Calculated properties

compound; space group; case; experiment; method; remark; result
Ru2Pt2NiAl5; P4mm; -; -; MACE-MPA-0 (machine-learned potential); -; "VRH shear modulus G 66.95 GPa; Hill-averaged Young's modulus 179.9 GPa; C11 249.7 GPa; C12 149.3 GPa; C13 171.7 GPa; C33 243.7 GPa"
(11-20)-oriented LiNbO3-type zinc metatitanate surface; R3c; thickness t = 10.3 Å; -; DFT-PBE; -; surface energy γ 1.00 J/m²
Hf2 O8 Si1 Sn1; I-4m2; yttrium on the hafnium site (4-fold site), substituted fraction x = 1/4; -; LAK; -; "total magnetic moment per cell 1 μB; largest atomic spin magnetic moment 0.082 μB"
Li1 Na1 Nb1 O6 Ta1; R3; -; -; DFT-PBEsol; -; harmonic mean of the directional hole effective masses 2.788 m₀
CdSnS2; R3m; -; -; PET-OMat-S+D3(BJ) (machine-learned potential); -; lowest Γ-point phonon frequency excluding acoustic modes (imaginary reported as negative) 23.74 cm^-1
(001)-oriented Ge1 Si1 Ti1 surface; C2/c; thickness t = 10.7 Å; -; DFT (LDA); -; work function Φ 4.12 eV
CuInTe2; I-42d; (110) surface, 6.5 Å film; -; DFT-PBEsol; -; "mean nearest-neighbour (NN) spacing 2.581 Å; slab thickness d between the centres of the outermost atoms 4.770 Å; shortest interatomic distance 2.505 Å"
Ge1 Ni4 Si2 Sn1 Ti4; Pm; -; -; DFT-r2SCAN; doubtful: it includes the strain energy of another functional's geometry; heat of formation -0.67 eV/atom
ordered ZnS₀.₅Se₀.₅; P-4m2; neutral sulfur-on-selenium antisite defect, 32-atom host supercell; -; HSE06@PBE; -; "calculated widest band gap in the vicinity of the Fermi level 2.522 eV; calculated energy gap between occupied and unoccupied states 2.522 eV"
anatase hafnium oxide; -; -; HfO2 (amorphous): band gap 5.7 eV (electron energy loss spectroscopy); HSE06@PBE; -; calculated band-gap energy 6.19 eV
(010)-oriented Ag1 Cl3 Li2 surface; Immm; thickness t = 7.9 Å; -; DFT-HSE06; -; calculated minimum direct energy gap 4.710 eV
B2 Hg3 O6; R-3c; two-dimensional (2D) nanosheet, N = 2 layers; -; PBE+D3(BJ); -; electron effective mass 0.85 m₀
Bi2 Sb2 Se5 Te1; -; two-dimensional (2D) nanosheet; -; LAK; -; calculated band-gap energy 1.08 eV
(11-20)-oriented Ca1 O2 Zn1 surface; R-3m; thickness t = 4.8 Å; -; BLYP+D3; -; CBM depth below vacuum 2.16 eV
CaMg2As2; P-3m1; -; a = 4.34, c = 7.13 Å (Al2CaSi2 type, X-ray diffraction); DFT-r2SCAN; -; "unit cell dimension a 4.345 Å; cell length c 7.122 Å"
(110)-oriented calcium chloride surface; Fm-3m; thickness t = 11.7 Å; -; DFT-PBEsol; -; CBM depth below vacuum 1.79 eV
(10-10)-oriented wurtzite gallium antimonide surface; P6₃mc; thickness t = 3.8 Å; -; PET-OMAD-S (machine-learned potential); -; surface energy γ 0.42 J/m²
Fe1 Ga1 Mn1 Pt1; F-43m; -; -; DFT-PBE; -; V/N 13.4 Å³/atom
C1 Hf1 N4 Nb3 Zr1; Imm2; -; -; DFT-PBE; -; DOS within ~0.4 eV of EF 0.401 states/eV per atom
Al3 Cu1 Ti2; Cm; -; -; DFT-PBE; -; V/N 15.3 Å³/atom
Mg1 S2 Se2 Zn3; P3m1; -; -; TPSS; -; calculated minimum direct energy gap 1.793 eV
zincblende aluminum phosphide; F-43m; tellurium on the phosphorus site, substituted fraction x = 1/16; -; rSCAN; doubtful; "total magnetic moment per cell 0.110 μB; largest atomic spin magnetic moment 0.002 μB"
ordered Ga₀.₇₅Al₀.₂₅As; P-4m2; neutral gallium vacancy defect (site 2 of 2), +1% biaxial (001) strain, 32-atom supercell, elemental reference states; -; DFT (LDA); doubtful: it includes the strain energy of another functional's geometry; formation enthalpy 3.42 eV
fluorite-type cobalt disilicide; Fm-3m; gallium on the silicon site, substituted fraction x = 1/16; -; DFT-PBE; -; substitution energy E_sub 0.72 eV